DFT results

Compound	Symmetry	Method	Remark	Highest phonon wavenumber at q = 0 (without LO–TO splitting) [cm^-1]
Nb2VCN2	#164	MACE-MPA-0 (machine-learned potential)	without LO-TO splitting	505